Calculated properties

At the HSE06 level, the (100) surface of Hf2Cu2Ga (P4/mbm) (13.0 Å film) shows a near-Fermi-level density of states (DOS, window half-width ≈ 0.2 eV) of 0.446 states/eV per atom.
According to LDA, monoclinic Ta$_{2}$RuSi$_{2}$ (C2/m) has a near-Fermi-level density of states (DOS, window half-width ≈ 0.2 eV) of 0.413 states/eV per atom.
At the PBEsol level, a (110) film of Hf2MnRh (about 9 Å thick, with Cu for the outermost Mn) shows a near-Fermi-level density of states (DOS, window half-width ≈ 0.2 eV) of 0.624 states/eV per atom.
At the optPBE-vdW level, rhombohedral Fe$_{2}$Co$_{3}$ (R$\bar{3}$m) (remark: not the ground state) shows a near-Fermi-level density of states (DOS, window half-width ≈ 0.2 eV) of 1.357 states/eV per atom, a spin polarisation of the electronic states near the Fermi level of -12.73 % and a maximum atom-resolved spin moment of 1.842 Bohr magnetons.
According to LDA, a sheet of TiS2 (C2/m) (3 layers) has a near-Fermi-level density of states (DOS, window half-width ≈ 0.2 eV) of 0.169 states/eV per atom.
At the r²SCAN level, a (110)-oriented cubic ZrIr$_{2}$Zn surface (Fm$\bar{3}$m) (6.6 Å thick layer) (remark: doubtful) shows a near-Fermi-level density of states (DOS, window half-width ≈ 0.2 eV) of 0.591 states/eV per atom.
According to HSE06, tetragonal Sc$_{2}$HfIn$_{3}$ (P4/mmm) has a near-Fermi-level density of states (DOS, window half-width ≈ 0.2 eV) of 0.655 states/eV per atom.
According to optB88-vdW, a (110)-oriented C54 TiSi$_{2}$ surface (6.2 Å thick layer) has a near-Fermi-level density of states (DOS, window half-width ≈ 0.2 eV) of 0.483 states/eV per atom.
According to PBEsol, the (110) surface of Hf2Pd2Au (Cmcm) (9.3 Å film) has a near-Fermi-level density of states (DOS, window half-width ≈ 0.2 eV) of 0.644 states/eV per atom.
At the LDA level, the (100) surface of SrCa4Au2 (P21/m) (7.6 Å film) shows a near-Fermi-level density of states (DOS, window half-width ≈ 0.2 eV) of 0.806 states/eV per atom.
According to PBEsol, the (10-10) surface of La3MnGa3Ge2 (P-62m) (12.4 Å film) (remark: not the ground state) has a near-Fermi-level density of states (DOS, window half-width ≈ 0.2 eV) of 0.696 states/eV per atom, a spin polarisation of the electronic states near the Fermi level of -28.45 % and a maximum atom-resolved spin moment of 2.735 Bohr magnetons.
At the r²SCAN level, a (001)-oriented orthorhombic CrIrCo$_{2}$ surface (Cmcm) (8.0 Å thick layer) (remark: doubtful) shows a near-Fermi-level density of states (DOS, window half-width ≈ 0.2 eV) of 0.986 states/eV per atom, a spin polarisation of the electronic states near the Fermi level of -42.43 % and a maximum atom-resolved spin moment of 2.926 Bohr magnetons.
At the HSE06 level, the (110) surface of YSc4Pd5 (P4/mmm) (9.4 Å film) (remark: doubtful) shows a near-Fermi-level density of states (DOS, window half-width ≈ 0.2 eV) of 0.535 states/eV per atom.
At the r²SCAN level, the (100) surface of PbTe3 (P4/nmm) (13.4 Å film) shows a near-Fermi-level density of states (DOS, window half-width ≈ 0.2 eV) of 0.141 states/eV per atom.
According to PBEsol, a (10$\bar{1}$0)-oriented hexagonal Y$_{2}$PdAs$_{2}$ surface (P6$_{3}$mc) (7.4 Å thick layer) (remark: doubtful) has a near-Fermi-level density of states (DOS, window half-width ≈ 0.2 eV) of 0.453 states/eV per atom.
According to r²SCAN, the (10-11) surface of RuRh4 (R-3m) (6.9 Å film) has a near-Fermi-level density of states (DOS, window half-width ≈ 0.2 eV) of 1.388 states/eV per atom.
According to r²SCAN, VSiSb (P4/nmm) has a near-Fermi-level density of states (DOS, window half-width ≈ 0.2 eV) of 0.200 states/eV per atom.
At the PBEsol level, tetragonal TaCo$_{2}$Al$_{5}$ (I4/mmm) shows a near-Fermi-level density of states (DOS, window half-width ≈ 0.2 eV) of 0.210 states/eV per atom, a polycrystalline shear modulus in the Voigt-Reuss-Hill approximation of 109.2 GPa, a Young's modulus E in the Hill approximation of 265.9 GPa, a single-crystal elastic constant C11 of 296.6 GPa, a single-crystal elastic constant C12 of 85.08 GPa and a single-crystal elastic constant C13 of 98.29 GPa.
At the PBEsol level, a (11$\bar{2}$0)-oriented film of BaLa$_{3}$ (thickness ≈ 11 Å) shows a near-Fermi-level density of states (DOS, window half-width ≈ 0.2 eV) of 1.743 states/eV per atom.
According to r²SCAN, a (100)-oriented tetragonal Sc$_{3}$SiN surface (P4/mbm) (12.1 Å thick layer) has a near-Fermi-level density of states (DOS, window half-width ≈ 0.2 eV) of 0.839 states/eV per atom.
At the r²SCAN level, a (110)-oriented tetragonal Hf$_{4}$Pd surface (I4/mmm) (9.0 Å thick layer) shows a near-Fermi-level density of states (DOS, window half-width ≈ 0.2 eV) of 0.898 states/eV per atom.
According to r²SCAN, SrPdAuSi2 (I-4m2) has a near-Fermi-level density of states (DOS, window half-width ≈ 0.2 eV) of 0.416 states/eV per atom.
According to r²SCAN, a (010)-oriented film of TiMo$_{3}$ (~9 Å slab cut parallel to {110} of the cubic parent structure, with Ta occupying the outermost Ti sites) has a near-Fermi-level density of states (DOS, window half-width ≈ 0.2 eV) of 0.728 states/eV per atom.
According to HSE06, the (101) surface of Zr4In2N (I41/amd) (8.7 Å film) has a near-Fermi-level density of states (DOS, window half-width ≈ 0.2 eV) of 0.624 states/eV per atom.
According to r²SCAN+rVV10, trigonal La$_{6}$RhCo$_{2}$ (P$\bar{3}$1m) has a near-Fermi-level density of states (DOS, window half-width ≈ 0.2 eV) of 0.948 states/eV per atom.
According to HSE06, a (010)-oriented orthorhombic TaNbMnB$_{4}$ surface (Imm2) (4.8 Å thick layer) has a near-Fermi-level density of states (DOS, window half-width ≈ 0.2 eV) of 0.241 states/eV per atom, a spin polarisation of the electronic states near the Fermi level of -16.06 % and a maximum atom-resolved spin moment of 3.719 Bohr magnetons.
At the BEEF-vdW level, a (110)-oriented film of Sr$_{2}$PdCuAs$_{4}$ (~8 Å thick, indexed on the ordered crystal's axes, outermost Pd replaced by Pt) shows a near-Fermi-level density of states (DOS, window half-width ≈ 0.2 eV) of 0.462 states/eV per atom.
At the HSE06 level, the (11-20) surface of Hf3ZrBi2As2 (P3m1) (5.9 Å film) shows a near-Fermi-level density of states (DOS, window half-width ≈ 0.2 eV) of 0.248 states/eV per atom.
At the PBEsol level, a (100)-oriented orthorhombic La$_{3}$Ni$_{2}$Ge$_{2}$ surface (Immm) (10.6 Å thick layer) shows a near-Fermi-level density of states (DOS, window half-width ≈ 0.2 eV) of 0.820 states/eV per atom.
At the HSE06 level, the (100) surface of Sc2Co2Zn (Immm) (7.9 Å film) shows a near-Fermi-level density of states (DOS, window half-width ≈ 0.2 eV) of 0.469 states/eV per atom.
At the TM level, a (001)-oriented film of ZrIn$_{2}$ (thickness ≈ 14 Å) shows a near-Fermi-level density of states (DOS, window half-width ≈ 0.2 eV) of 0.396 states/eV per atom.
According to HISS, a (11$\bar{2}$0)-oriented trigonal HfV$_{3}$In$_{2}$C$_{2}$ surface (P3m1) (4.6 Å thick layer) has a near-Fermi-level density of states (DOS, window half-width ≈ 0.2 eV) of 0.150 states/eV per atom.